Calculated properties

tetragonal copper dialuminide [#140], gallium substitutional on copper (Ga_Cu)
functional: GGA-PBEsol
remark: not checked against measurements
formation energy relative to that of Ga's most stable site (extreme Cu-rich limit, where a native defect costs no energy): 1.09 eV
formation energy relative to that of Ga's most stable site (extreme Al-rich limit, where a native defect costs no energy): 0.00 eV
formation energy relative to that of Ga's most stable site (chemical potentials midway between their two extremes): 0.42 eV

cubic cobalt disilicide [#225], gallium substitutional on cobalt (Ga_Co)
functional: GGA-PBEsol
remark: not checked against measurements
formation energy relative to that of Ga's most stable site (extreme Co-rich limit, where a native defect costs no energy): 0.94 eV
formation energy relative to that of Ga's most stable site (extreme Si-rich limit, where a native defect costs no energy): 0.00 eV
formation energy relative to that of Ga's most stable site (chemical potentials midway between their two extremes): 0.30 eV

orthorhombic titanium disilicide [#70], gallium substitutional on titanium (Ga_Ti), a < b < c axis setting
functional: GGA-PBEsol
remark: not checked against measurements
formation energy relative to that of Ga's most stable site (extreme Ti-rich limit, where a native defect costs no energy): 4.22 eV
formation energy relative to that of Ga's most stable site (extreme Si-rich limit, where a native defect costs no energy): 0.00 eV
formation energy relative to that of Ga's most stable site (chemical potentials midway between their two extremes): 1.57 eV